crystal, space group, system, theory, electron affinity χ [eV]
monoclinic Ca₄Ta₂O₉(102̄) surface, "P2₁/c, No. 14", "terminated by Ca₂O over O, from the bulk band edges", r2SCAN meta-GGA, 0.67